{"formula": "Sc3As2", "sg": "P4/m, No. 83", "xc": "r2SCAN meta-GGA", "elastic constant (C11) [GPa]": 159, "elastic constant (C12) [GPa]": 58.6, "elastic constant (C13) [GPa]": 48.7, "elastic constant (C33) [GPa]": 136, "elastic constant (C44) [GPa]": 48.0, "elastic constant (C66) [GPa]": 52.1}